## subsurface interstitial H under the Si-terminated C49-TiSi2(021) surface, axes a < c < b, the most weakly bound atom of an adsorbed layer of 9.8 H atoms/nm² (8 per cell), with the others left on the surface, most stable site 2.37 to 4.73 Å deep
rev-vdW-DF2 results
remark: this method missed its lab check on pure metals; the real surface would probably be partly covered by its own adatoms; metastable, as a structure with another adatom moved lies lower
relative energy vs. surface H: 1.14 eV